one-shot HSE06 on r²SCAN+rVV10 orbitals and geometries predicts that an unsupported 6-cation-layer ZrO₂ (010) slab cleaved from the monoclinic P21/c phase (both surfaces substituted, each with 1 × (3 O → 2 N) per 27 Å²) (remark: not checked against measurements) has a surface energy per unit area (mean of both faces, relative to the crystal and free NH3 and H2O at 0 K) of 4.5 J/m^2, an energy above the monoclinic bulk (space group P21/c), with NH₃ and H₂O referenced to the free molecules at 0 K of 1267.7 meV per cation, a total energy change from the clean film per replacement of 3 O by 2 N, with NH₃ uptake and H₂O release (exothermic if negative) of 5.440 eV and a ΔIP vs. bare film (bulk VBM reference, mean of both surfaces) of -1.95 eV.
one-shot HSE06 on r²SCAN+rVV10 orbitals and geometries predicts that a (112̄0) slab in vacuum with 10 cation layers cleaved from bulk wurtzite AlN (space group P6_3mc) (with 4 adsorbed H₂O per face in a 27 Å² surface unit cell) (remark: the same calculation in r2SCAN+rVV10 missed its lab check) has a surface energy per unit area (mean of both faces, relative to the crystal and free H2O at 0 K) of -2.3 J/m^2.
r²SCAN on r²SCAN+rVV10 geometries gives an unsupported (110) nanosheet comprising 4 cationic layers of orthorhombic Pbcn-Hf₀.₅Zr₀.₅O₂ (indexed with a = 5.0 Å, b = 5.7 Å, c = 5.2 Å, alternating Hf/Zr layers, coverage of 2 H₂O per 39 Å² surface cell on each side) (remark: the same calculation in r2SCAN+rVV10 missed its lab check) a surface energy per unit area (mean of both faces, relative to the crystal and free H2O at 0 K) of 0.0 J/m^2 and a reaction energy per H₂O taken up by the bare film (negative if exothermic) of -1.910 eV.
one-shot HSE06 on r²SCAN+rVV10 orbitals and geometries predicts that the 6-cation-layer CeO₂(111) slab (fluorite, Fm-3m) in vacuum (uncovered surfaces, 1×2 periodic cell) (remark: not checked against measurements) has a surface energy per unit area (mean of both faces) of 0.8 J/m^2 and a ΔE vs. bulk cubic (Fm-3m) fluorite of 213.5 meV per cation.
PBEsol on r²SCAN+rVV10 geometries predicts that a free-standing (110) slab of zinc blende (F-43m) ZnO, 10 cation layers thick (2×2 slab supercell, top and bottom each binding 6 H₂O per 58 Å² cell, (hkl) in the 4.5 × 4.5 × 4.5 Å setting) (remark: the same calculation in r2SCAN+rVV10 missed its lab check) has a surface energy per unit area (mean of both faces, relative to the crystal and free H2O at 0 K) of -0.7 J/m^2 and a reaction energy per H₂O taken up by the bare film (negative if exothermic) of -1.052 eV.
one-shot HSE06 on r²SCAN+rVV10 orbitals and geometries predicts that a freestanding (211)-oriented antipolar Pbca HfO₂ thin film with a thickness of 5 cation layers (Miller indices refer to a 10.0 × 5.2 × 5.0 Å cell, 4 O per 89 Å² cell on each surface replaced by 2 F each) (remark: not checked against measurements) has a surface energy per unit area (mean of both faces, relative to the crystal and free HF and H2O at 0 K) of -0.1 J/m^2, an energy above the monoclinic bulk (space group P21/c), with HF and H₂O referenced to the free molecules at 0 K of 15.2 meV per cation, a relative energy of the parent bulk polymorph, referenced to bulk monoclinic P21/c of 56.9 meV per cation, an E_sub per substitution of 2 F for one O on the pristine slab, using HF and producing H₂O (negative when energetically favoured) of -1.937 eV and a ΔIP vs. bare film (bulk VBM reference, mean of both surfaces) of 0.76 eV.
r²SCAN+rVV10 on rescaled PBEsol geometries gives the (101̄2) surface of cobalt metal (No. 194) (vicinal, unreconstructed, terrace plane: (101̄1), terrace termination: short d_12, edge termination: lowest PBEsol energy, min. CN: 7 (Co)) (remark: not checked against measurements) a surface energy per unit area of 2.9 J/m^2. In the lab, Co (Fm-3m) shows a mean surface energy of 1.95 J/m² (solid-vapour, near melting point).
LDA on r²SCAN+rVV10 geometries gives a free-standing α-PbO₂-type (Pbcn) TiO₂(100) slab with 6 cation layers (orientation given for a 4.5 × 5.5 × 4.9 Å bulk cell, each surface carrying 1 adsorbed H₂O per 27 Å²) (remark: the same calculation in r2SCAN+rVV10 missed its lab check) a surface energy per unit area (mean of both faces, relative to the crystal and free H2O at 0 K) of 0.5 J/m^2 and a reaction energy per H₂O taken up by the bare film (negative if exothermic) of -1.738 eV.
LDA on r²SCAN+rVV10 geometries gives a free-standing La₂O₃ (011̄1) thin film of 6 cation layers (hexagonal, P-3m1) (2×1 slab supercell, top and bottom each binding 3 NH₃ per 55 Å² cell, (hkl) in the 3.9 × 3.9 × 6.1 Å setting) (remark: not checked against measurements) a surface energy per unit area (mean of both faces, relative to the crystal and free NH3 at 0 K) of 0.1 J/m^2, a film energy relative to the bulk hexagonal (P-3m1) phase and free NH₃ molecules at 0 K of 33.5 meV per cation and a reaction energy per NH₃ taken up by the bare film (negative if exothermic) of -0.840 eV.